Simulation summary

pristine hexagonal La2O3(0001), C atom (in C6H18HfN3; bonded to 3 H and N; one of 6 alike) of the adsorbed product of the step Hf(NMe2)4 → Hf(NMe2)3* + NMe2*, coverage 0.83 per nm² / r²SCAN ΔSCF on r²SCAN+rVV10 geometries (remark: its lab check passed, but had no case like this; the product may have lower forms; a little less sure, as it converged slowly) / core-level C 1s binding energy (from the vacuum level of the adsorbate-free surface, calibrated to one measured line) 289.62 eV
β-Si3N4(0001) covered with NH2 (6.0 nm⁻²) and NH (6.0 nm⁻²), band of the wag of CH2 bonded to two C (one mode per cell) at the reacting site after the step N-H* + Si(nPr)Cl3 → N-Si(nPr)Cl2* + HCl, 1.5 nm² cell / DFT (PBEsol) (remark: not checked against measurements; the product may have lower forms; rough, from few k-points) / infrared intensity (per cell, summed over both in-plane directions) 3.0 km/mol
amorphous indium gallium oxide with an atomic In:Ga ratio of 2:1, O atom (bonded to 2 In and 1 Ga; 3.78 Å from the defect) at an O vacancy (charge 0; the missing O was bonded to 2 In and 1 Ga; nearest metals In at 1.5 Å, In at 1.8 Å, Ga at 1.9 Å, Ga at 3.5 Å and In at 3.6 Å) / r2SCAN meta-GGA (remark: such values missed their lab check; a learned potential made the glass) / quadrupole coupling C_Q of ¹⁷O 5.60 MHz / field-gradient asymmetry η 0.71
reaction IrBr(CO)⁺(g) → Ir(CO)⁺(g) + Br(g) / ωB97M-V//ωB97X-D3(BJ) (remark: not checked against measurements) / dissociation energy at 0 K 2.26 eV